HSE predicts that antiperovskite Sr3SnO in Pm-3m, cubic has a calculated bandgap energy of 0.2 eV. r2SCAN+rVV10 gives tetragonal Pd2NiPtSi2 in P-4m2, tetragonal (1 + 1 superlattice) a formation energy from the elements of -0.7 eV/atom. PET-OMAD-S (machine-learned potential) predicts that orthorhombic In2NbVO8 in Amm2, orthorhombic (1 + 1 superlattice) has a compression modulus of 75 GPa. GGA-PBEsol gives tetragonal Fe2CuCo2NiCdGa in P-4m2, tetragonal (2 + 2 superlattice) a formation energy from the elements of 0.0 eV/atom. DD-r2SCANH predicts that CaMgGeSiN4 in P1 (2 + 2 superlattice) has a calculated bandgap energy of 4.9 eV. GGA-PBEsol predicts that cubic La2MgPb in Fm-3m, cubic has an average volume per atom of 30 Å³/atom. GGA-PBEsol predicts that hexagonal UAuSn in P63/mmc, hexagonal has a formation energy from the elements of -0.2 eV/atom. rVV10 gives a sheet of Ni3GaTe2 (two layers, turned 180°, Te over Ga) a DOS near E_F (about ±0.2 eV) of 0.690 states/eV per atom and an interlayer binding energy of the bilayer of 0.540 J/m2.